{"formula": "Cu5Pd", "sg": "Cmmm", "xc": "PET-OMat-S (machine-learned potential)", "remark": "without LO-TO splitting", "ω_max(Γ) [1/cm]": 237}
{"formula": "Br2Cs", "sg": "C2/m", "case": "using the FrBr2 cell parameters", "xc": "r²SCAN", "remark": "without LO-TO splitting", "ω_max(Γ) [1/cm]": 219}
{"formula": "Cu2HgIn2Se3S2", "sg": "Cm", "xc": "r²SCAN", "remark": "without LO-TO splitting", "ω_max(Γ) [1/cm]": 319}
{"formula": "GaHf2N", "sg": "P63/mmc", "case": "+1.5% strain applied along the [1-100] axis", "xc": "PET-OMat-S (machine-learned potential)", "remark": "without LO-TO splitting", "ω_max(Γ) [1/cm]": 534}
{"formula": "In4Sr", "sg": "I4/mmm", "case": "using the KIn4 cell parameters", "xc": "PET-MAD-S 1.6 (machine-learned potential)", "remark": "without LO-TO splitting", "ω_max(Γ) [1/cm]": 162}
{"formula": "As7GaIn6", "sg": "R3m", "xc": "GGA-PBEsol", "remark": "without LO-TO splitting", "ω_max(Γ) [1/cm]": 245}
{"formula": "Rb4SSe", "sg": "R-3m", "xc": "PET-OMAD-S+D3(BJ) (machine-learned potential)", "remark": "without LO-TO splitting", "ω_max(Γ) [1/cm]": 172}
{"formula": "BIn2Ir2", "sg": "Immm", "xc": "HSE06", "remark": "without LO-TO splitting", "ω_max(Γ) [1/cm]": 620}